Nb$_5$Zn (space group P4/mmm) by MS-PBEl → ΔE$_f$ 0.07 eV atom⁻¹
Cd$_4$S$_3$Te (space group Cmmm) by SCAN (remark: doubtful: it includes the strain energy of another functional's geometry) → ΔE$_f$ -0.53 eV atom⁻¹
Mg2CdS2Te (space group P3m1) by SevenNet-0 (machine-learned potential) → ΔE$_f$ -0.92 eV atom⁻¹
Hf$_3$TiCu$_6$ (space group Amm2) by r2SCAN → ΔE$_f$ -0.11 eV atom⁻¹
Sr$_2$Ta$_2$O$_7$ (space group C2/m) by SCAN+rVV10 → ΔE$_f$ -3.27 eV atom⁻¹
Ca$_2$Pd$_2$InSn$_3$ (space group Cm) by PBEsol → ΔE$_f$ -0.71 eV atom⁻¹
C7H6P2 (space group P21) by MACE-MPA-0+D3(BJ) (machine-learned potential) → ΔE$_f$ 0.00 eV atom⁻¹
ReFe$_2$Si$_3$ (space group Cmmm) by PET-OMat-S (machine-learned potential) → ΔE$_f$ -0.13 eV atom⁻¹
TaCo4Al3 (space group I4/mmm) by SevenNet-l3i5 (machine-learned potential) → ΔE$_f$ -0.55 eV atom⁻¹
Cu$_3$Sn (space group I4/mmm) by PET-MAD-S 1.6 (machine-learned potential) → ΔE$_f$ 0.07 eV atom⁻¹ [experimental value: Cu3Sn (ε): formation enthalpy -31 kJ/mol (298 K)]
NaCrTe$_2$ (space group R$\bar{3}$m) by HSE06 → ΔE$_f$ -0.59 eV atom⁻¹
MgSc$_2$N (space group P6$_3$/mmc) by SevenNet-0 (machine-learned potential) → ΔE$_f$ -1.05 eV atom⁻¹
CaCoNiPb$_2$ (space group P4$_2$/mmc) by HSE06 (remark: doubtful: it includes the strain energy of another functional's geometry) → ΔE$_f$ -0.10 eV atom⁻¹
CsHgAlP$_2$ (space group C2/m) by r2SCAN → ΔE$_f$ -0.35 eV atom⁻¹
PbPdPt$_2$O$_6$ (space group Cmmm) by LAK → ΔE$_f$ -0.90 eV atom⁻¹
Sn6Cd2TeSe7 (space group I4/mmm) by PBEsol → ΔE$_f$ -0.42 eV atom⁻¹
Ti$_3$Nb$_3$Pb$_2$ (space group R32) by PET-OMat-S (machine-learned potential) → ΔE$_f$ -0.01 eV atom⁻¹
NiCu$_5$ (space group R32) by RPA@r2SCAN → ΔE$_f$ 0.00 eV atom⁻¹
La$_5$YSb$_6$ (space group C2/m) by TM (remark: doubtful: it includes the strain energy of another functional's geometry) → ΔE$_f$ -1.27 eV atom⁻¹
V$_6$MnCo (space group Amm2) by SOGGA (remark: doubtful: it includes the strain energy of another functional's geometry) → ΔE$_f$ -0.16 eV atom⁻¹
Ti$_5$CuNi$_2$ (space group P4$_2$/mmc) by LDA (remark: doubtful: it includes the strain energy of another functional's geometry) → ΔE$_f$ -0.14 eV atom⁻¹
Ti$_3$MoSi$_2$ (space group Fmm2) by r2SCAN → ΔE$_f$ -0.67 eV atom⁻¹
Co$_2$Pt$_7$ (space group P$\bar{3}$1m) by PBEsol → ΔE$_f$ -0.04 eV atom⁻¹
Ti$_3$VS$_3$Se$_5$ (space group P3m1) by rev-vdW-DF2 → ΔE$_f$ -1.03 eV atom⁻¹